Calculated properties

formula, system, theory, remark, reaction energy (from the separated reactants to the adsorbed products) [eV]
a-HfO₂ (F coverage: 6.7 nm⁻²), "reaction F* + MoO2Cl2 → MoO2FCl2* (bound by one of its O in the place of that F), 1.19 nm² cell", optB88-vdW//r2SCAN+rVV10, not checked against measurements; one patch of a glass that a learned potential made; the slab has a lower form, -0.84